Crystal, System, Theory, Remark, Result
Mo(110) with one threefold-site O atom per two top-layer Mo atoms (2×1 periodicity), "surface Mo atom (bonded to 2 O and 10 Mo, and to S of the adsorbate; 1.1 Å below the adsorbate-free surface's top heavy atom) beside reacted HexSH (split into C6H13S (on Mo) and H (on Mo)), coverage 0.89 per nm²", r2SCAN ΔSCF on r2SCAN+rVV10 geometries, "its lab check passed, but had no case like this; other products may be lower", "EB(Mo 3d5/2) (EF = 0, calibrated to one experimental line) 228.33 eV; ΔEB(Mo 3d5/2) relative to the substrate line 0.44 eV; initial-state contribution to the substrate-referenced molybdenum 3d5/2 binding-energy shift 0.53 eV; final-state relaxation term in BE(Mo 3d5/2) − BE(substrate Mo 3d5/2) -0.09 eV"
cobalt adatom on osmium (0001), -, r2SCAN+rVV10, -, "d(ad–Os), shortest, most stable site 2.44 angstrom; adatom height at the lowest-energy site, relative to the outermost atom of the clean surface 1.82 angstrom; Bader charge at the preferred adsorption site 0.29 e; Hirshfeld spin moment (absolute value) of the adsorbed atom at its global-minimum adsorption site 2.11 Bohr magnetons; energy of the hcp hollow relative to the fcc hollow -0.155 eV"
gas-phase reaction MoH2Cp2 + HOSiH2OSiH2OH → MoH(OSiH2OSiH2OH)Cp2 + H2, path: proton relay through the neighboring OH; second reactant: a molecular model of a pair of neighbouring silanols; surface modeled: silica, ωB97X-D3(BJ), -, S(TS) − S(separated reactants) at 298 K and 1 bar on the singlet spin surface -200.4 J/(mol K); zero-point energy of the singlet transition state relative to the separated reactants -3.8 kJ mol⁻¹
pristine Ru(0001), "reaction [C4H9S]* + HfCpCl3 → Cl* + [C4H9S]Hf(C5H5)Cl2 (HfCpCl3 = trichloro(cyclopentadienyl)hafnium) at a full inhibitor layer of butanethiol (bound by BuSH → C4H9S* + ½ H2; 5.7 per nm²), less one molecule per cell,, 1.57 nm² cell, gas at 10 Pa", transition-state theory on optB88-vdW//r2SCAN+rVV10, "not checked against measurements; from a constrained structure, not a true saddle; with estimated vibrations", log10 of the forward rate constant from the adsorbed state (s⁻¹) at 250 °C -2.8
atomic I adsorbed on Hf/N-terminated HfN(100), -, rev-vdW-DF2, this method missed its lab check on binding energies; the program warned about an electronic state, "harmonic-oscillator adsorption free energy at 10 Pa, 200 °C -2.74 eV; harmonic-oscillator adsorption free energy at 10 Pa, 300 °C -2.54 eV; harmonic-oscillator adsorption free energy at 10 Pa, 400 °C -2.33 eV"
gas-phase reaction e + MnOF₂ → MnF₂ + O⁺ + 2e, -, r2SCAN-D4//ωB97X-D3(BJ), not checked against measurements; the double hybrid and the other functionals disagree, thermochemical onset at 0 K 17.21 eV
bare a-InGaZnO₄, "etch step *GaF2 + HF(g) → *GaF2-F + H (on 1 O) (HF splitting its H-F bond; once the site has reacted with 2 HF), 1.16 nm² cell", ωB97M-V//r2SCAN+rVV10, not checked against measurements; a lower path may exist; a surface atom is also pulled from its site; one patch of a glass that a learned potential made; other bonds change too; the product isn't quite the equation's, barrier height for the reverse reaction 0.66 eV
"fluorinated anatase TiO2(001), with 4.7 terminal F per nm²", "etch step *TiF + *O + HF(g) + H2O(g) → *TiF-F + *O-H + H2O(g) (HF splitting its H-F bond over TiF and O, with H2O as the proton's relay), 1.28 nm² cell", transition-state theory on ωB97M-V//r2SCAN+rVV10, not checked against measurements; a barrierless path may exist; a higher saddle may lie on the way; the products lie above the transition state; the saddle covers only a later part of the step, "lg k from the beginning of the path, k in s⁻¹, at 25 °C 11.5; lg k from the beginning of the path, k in s⁻¹, at 250 °C 11.8; lg k from the beginning of the path, k in s⁻¹, at 600 °C 12.0"